Calculated properties

InGaZnO$_4$ (amorphous, low density, 5.24 g/cm³), O atom (bonded to 2 In and 1 Ga; 3.17 Å from the defect) at interstitial H (charge -1; as a hydroxyl; nearest metals Zn at 2.5 Å, In at 2.5 Å, In at 2.6 Å, Zn at 2.6 Å and In at 3.6 Å) by DFT-r2SCAN (remark: such values missed their lab check; a learned potential made the glass; metals trap two of the electrons, and in HSE06 such forms are almost never as stable as charge +1; includes a lasting rearrangement of the glass) => quadrupole coupling C_Q of ¹⁷O 4.79 MHz, field-gradient asymmetry η 0.45